Simulation summary

Task: estimate the revPBE result for a neutral Ge vacancy (site 5 of 6) in Ge6Si (C2/m) (56-atom cell, Ge-rich) (remark: doubtful: it includes the strain energy of another functional's geometry).
Answer: formation energy 1.70 eV

Q: What does AM05 give for a neutral C interstitial in W3MoSi8 (P2/m) (24-atom cell, from the pure elements) (remark: doubtful: it includes the strain energy of another functional's geometry)?
A: The formation energy is 4.53 eV.

Q: What does LDA give for Hg_Se^0 in CdHgSeTe (P3m1) (supercell size: 36 atoms, reference: pure elements) (remark: doubtful: it includes the strain energy of another functional's geometry)?
A: The formation energy is 3.39 eV.

Task: estimate the r2SCAN result for a neutral Li interstitial in CdZnS2 (P3m1) (36-atom cell, from the pure elements) (remark: doubtful).
Answer: formation energy 0.35 eV

Q: What does MACE-MPA-0 (machine-learned potential) give for a neutral Si vacancy in TiSiC2 (P3m1) (36-atom cell, from the pure elements)?
A: The formation energy is 5.04 eV.

Q: What does LDA give for V_Ga^0 (site 2 of 3) in Ga3Al3PSb5 (P3m1) (supercell size: 36 atoms, reference: pure elements) (remark: doubtful)?
A: The formation energy is 1.91 eV.

Q: What does RPBE give for Ge_Te^0 (next to 3 Bi and 3 Sb) in a sheet of GeBiSbTe4 (supercell size: 28 atoms, reference: pure elements) (remark: doubtful: it includes the strain energy of another functional's geometry)?
A: The formation energy is 1.61 eV.

Task: estimate the PBE result for V_Pt^0 in RuPt2 (Immm) (platinum-rich, 27 atoms/cell).
Answer: formation energy 1.41 eV

Task: estimate the MACE-MPA-0 (machine-learned potential) result for a neutral Ti vacancy in KLaTi2O6 (P4/mmm) (40-atom cell, from the pure elements).
Answer: formation energy 14.03 eV

Q: What does r2SCAN+D3(BJ) give for Ti_i^0 in 1T-TiS2 (titanium-rich, 27 atoms/cell)?
A: The formation energy is -2.98 eV.

Q: What does PBE+D3(BJ) give for Na_Al^0 in α-NaAlO2 (R-3m) ((0001) biaxial strain ε = +1.2% (indexed on the ordered crystal's axes), 28 atoms per cell, elemental reference states) (remark: doubtful: it includes the strain energy of another functional's geometry)?
A: The formation energy is 7.83 eV.

Task: estimate the PBEsol result for V_Se^0 (site 2 of 4) in SnGe5Se6 (Pm) (supercell size: 24 atoms, reference: pure elements).
Answer: formation energy 2.16 eV

Q: What does PET-MAD-S 1.6 (machine-learned potential) give for V_Se^0 in TiSSe (P-3m1) (supercell size: 24 atoms, reference: pure elements) (remark: doubtful: it includes the strain energy of another functional's geometry)?
A: The formation energy is 2.51 eV.

Task: estimate the SevenNet-l3i5 (machine-learned potential) result for Ga_i^0 in LiGaSSe (P3m1) (supercell size: 36 atoms, reference: pure elements).
Answer: formation energy 1.25 eV

Q: What does PET-OMAD-S (machine-learned potential) give for a neutral Ge vacancy (3-fold site) in SnSi3C2Ge2 (P3m1) (32-atom cell, from the pure elements)?
A: The formation energy is 1.13 eV.

Q: What does SevenNet-l3i5 (machine-learned potential) give for V_Ge^0 (site 3 of 5) in ordered Si0.5Ge2.5N4 (Pm) (supercell size: 28 atoms, reference: pure elements)?
A: The formation energy is 8.95 eV.

Q: What does PBEsol give for V_Fe^0 in FePd (P63/mmc) (iron-rich, 36 atoms/cell)?
A: The formation energy is 1.38 eV.

Q: What does LDA give for Zr_Hf^0 in ZrHfS2Se2 (P-3m1) (supercell size: 24 atoms, reference: pure elements) (remark: doubtful: it includes the strain energy of another functional's geometry)?
A: The formation energy is -0.05 eV.

Q: What does PBEsol give for Al_P^0 (site 2 of 6) in InGa4AlP6 (P3m1) (supercell size: 36 atoms, reference: pure elements)?
A: The formation energy is 2.57 eV.

Q: What does PBE give for a neutral Ti vacancy in TiSi (Cmmm) (32-atom cell, Si-rich) (remark: doubtful: it includes the strain energy of another functional's geometry)?
A: The formation energy is 0.43 eV.

Task: estimate the MACE-MPA-0+D3(BJ) (machine-learned potential) result for V_Hf^0 in HfGeO4 (Cmmm) (supercell size: 24 atoms, reference: pure elements).
Answer: formation energy 15.60 eV

Q: What does PBEsol give for V_H^0 in MgNiH2 (P4/mmm) ((001) biaxial strain ε = +1% (indexed on the ordered crystal's axes), 32 atoms per cell, elemental reference states)?
A: The formation energy is 0.28 eV.

Q: What does PET-MAD-S 1.6 (machine-learned potential) give for H_i^0 in hexagonal close-packed Al (supercell size: 48 atoms, reference: pure elements)?
A: The formation energy is 1.08 eV.

Q: What does PBEsol give for v_V^0 in K2MnV2O7 (P-421m) (supercell size: 24 atoms, reference: pure elements)?
A: The formation energy is 9.94 eV.